DFT results

Crystal  Space group  Method  Remark  ΔH$_{f}$ [eV per atom]
CoPdSb$_{2}$  P$\bar{3}$m1  HSE  doubtful: it includes the strain energy of another functional's geometry  -0.25